At the r²SCAN level, a neutral vacancy on the S sublattice (VS) (next to 1 Cd, 2 Hg and 1 Zn) in ordered Cd0.5Hg0.25Zn0.25S (P1) (32-atom cell, chemical potentials of the pure elements) shows a formation enthalpy of 1.94 eV.
According to r²SCAN, a (1 0 0)-oriented surface of V2Pd3 (Cmcm) (13.5 Å thick) has a WF of 4.52 eV.
At the HSE12 level, a (10-10)-oriented surface of Y3PtAl3Si2 (P-62m) (17.8 Å thick) shows a WF of 2.92 eV.
At the PBEsol level, a (10-10)-oriented surface of CdCo2F6 (P-31m) (17.9 Å thick) shows a largest local magnetic moment (spin contribution) of 2.626 μ_B.
At the r²SCAN level, a substitutional Rh impurity at the Si site (RhSi) (site 5 of 5) in SiC (P3m1) (1 in every 20 substituted) (remark: doubtful: the moment doesn't fit the electron count, so bands are partly filled on this k-mesh) shows a net spin magnetisation per cell of 0.501 μ_B and a largest local magnetic moment (spin contribution) of 0.227 μ_B.
According to r²SCAN+D3(BJ), ordered Bi2Te0.5S2.5 (Pmn21) has an electron band mass of 0.29 m0.
According to HSE12s, a substitutional Y impurity at the Sr site (YSr) (site 1 of 2) in Sr3Zr2RuO9 (P4/mmm) (1 in every 6 substituted) (remark: doubtful) has a net spin magnetisation per cell of 3 μ_B.
According to PBEsol, Au2Cu3 (R-3m) has a calculated band gap E_g of 0.00 eV.
According to PBEsol, a substitutional Sb impurity at the Po site (SbPo) in La2PoH4 (R-3m) (1 in every 4 substituted) has a calculated widest gap in the density of states around E_F of 1.035 eV and a calculated gap between the highest occupied and lowest unoccupied levels of 0.000 eV.
According to r²SCAN, a (1 0 0)-oriented surface of ordered Ba0.5Ca0.5Te2 (P4/nbm) (13.8 Å thick) has a conduction band minimum below the vacuum level of 3.60 eV.
According to HISS, the (010) surface of KNaPdS2 (Cmc21) (5.5 Å film) has a valence band maximum below the vacuum level of 3.80 eV.
At the HSE06 level, ordered BaLaSb0.5As0.5 (Cmcm) shows a DOS within ~0.4 eV of E_F of 0.798 states/eV per atom and an E_mix (ref. BaLaSb and BaLaAs, both I4/mmm) of 14.61 meV per atom.
At the HSE06 level, a freestanding sheet of GeTe shows a valence band maximum below the vacuum level of 5.11 eV.
At the r²SCAN level, Eu substituting for Ba in Ba2N2At (P-1) (1 in 12) shows a DOS within ~0.4 eV of E_F of 0.381 states/eV per atom, a spin polarization near E_F of 22.73 %, a net spin magnetisation per cell of 5.398 μ_B and a largest local magnetic moment (spin contribution) of 6.397 μ_B.
According to HSE06, Ca2Pb4Te2Se3S (Pmmm) has a calculated band gap E_g of 1.36 eV.
At the PBEsol level, CoPt9Ni2 (P4/mmm) shows an a-axis lattice constant of 3.824 angstrom and a c-axis lattice parameter of 11.49 angstrom.